[r2SCAN] tetragonal ordered Mg0.5Cd0.5O [I-42d, tetragonal], neutral vacancy on the oxygen sublattice, O-rich: ΔE_f = 4.0 eV
[r2SCAN] monoclinic Y5Si4 [P21/c, monoclinic], neutral vacancy on the yttrium sublattice, Y-rich: ΔE_f = 2.0 eV
[r2SCAN+rVV10] CsPr2Ag3Te5 [Cmcm], neutral Te vacancy, Te-rich: ΔE_f = 2.6 eV
[r2SCAN+rVV10] orthorhombic Cu2CdSnTe2Se2 [Fmm2, orthorhombic], neutral vacancy on the tellurium sublattice, Te-rich: ΔE_f = 1.5 eV
[r2SCAN] La5CuAg4 [P4/mmm], neutral La vacancy, La-rich: ΔE_f = 1.2 eV
[PBEsol] tetragonal MgPd2Ag [I4/mmm, tetragonal], neutral vacancy on the palladium sublattice, Pd-rich: ΔE_f = 1.3 eV
[r2SCAN] monoclinic Pb3HgNb2O9 [Cm, monoclinic], neutral vacancy on the oxygen sublattice, O-rich: ΔE_f = 1.4 eV
[r2SCAN+rVV10] rhombohedral Bi3SbTe6 [R-3m, rhombohedral], neutral vacancy on the tellurium sublattice, Te-rich: ΔE_f = 1.7 eV
[r2SCAN] tetragonal InAsS4 [I-4, tetragonal], neutral vacancy on the sulfur sublattice, S-rich: ΔE_f = 0.8 eV
[r2SCAN] BeZnSi2P4 [I-4], neutral Zn vacancy, Zn-rich: ΔE_f = 3.7 eV
[HSE06+D3] orthorhombic TmAlS3 [Ama2, orthorhombic], neutral vacancy on the sulfur sublattice, S-rich: ΔE_f = 4.0 eV
[r2SCAN] monoclinic ordered Sr0.25Ca0.75HfO3 [Pm, monoclinic], neutral vacancy on the oxygen sublattice, O-rich: ΔE_f = 7.1 eV
[r2SCAN] tetragonal Ru2WSi [P4/mmm, tetragonal], neutral vacancy on the tungsten sublattice, W-rich: ΔE_f = 2.2 eV
[r2SCAN+U] rhombohedral YMoO3 [R-3, rhombohedral], neutral vacancy on the molybdenum sublattice, Mo-rich: ΔE_f = 2.8 eV
[r2SCAN] hexagonal Ba3LaIr2O9 [P63/mmc, hexagonal], neutral vacancy on the oxygen sublattice, O-rich: ΔE_f = 3.1 eV
[r2SCAN] BaNb7O9 [P4/mmm], neutral O vacancy, O-rich: ΔE_f = 5.5 eV
[r2SCAN+rVV10] tetragonal LiCuAl2Te4 [I-4, tetragonal], neutral vacancy on the copper sublattice, Cu-rich: ΔE_f = 0.6 eV
[r2SCAN] tetragonal Ba3Ru2O7 [I4/mmm, tetragonal], neutral vacancy on the oxygen sublattice, O-rich: ΔE_f = 3.8 eV
[r2SCAN] Ni7Pt3 [Pmm2], neutral Ni vacancy, Ni-rich: ΔE_f = 1.1 eV
[r2SCAN+rVV10] Bi2TiO5 [Cmc21], neutral Bi vacancy, Bi-rich: ΔE_f = 6.2 eV
[PBEsol] orthorhombic LaAgSi2 [Cmcm, orthorhombic], neutral vacancy on the lanthanum sublattice, La-rich: ΔE_f = 4.5 eV
[r2SCAN] rhombohedral lithium scandium oxide [R-3m, rhombohedral], neutral vacancy on the oxygen sublattice, O-rich: ΔE_f = 7.3 eV
[r2SCAN] tetragonal RhPt3 [I4/mmm, tetragonal], neutral vacancy on the rhodium sublattice, Rh-rich: ΔE_f = 1.1 eV
[r2SCAN+U] spinel cobalt(II) chromite, neutral vacancy on the oxygen sublattice, O-rich: ΔE_f = 5.8 eV